[PBE0-D3(BJ)] the gas-phase reaction P(SH)3 → P(SH)2 + SH: P-S distance to the leaving ligand in the reactant = 2.123 Å, total Wiberg-Mayer bond order to the leaving ligand = 0.98, relaxed force constant of the bond that breaks = 216 N/m, Bader charge on the leaving ligand in the reactant = -0.32 e, electronic dissociation energy to unrelaxed fragments = 270 kJ/mol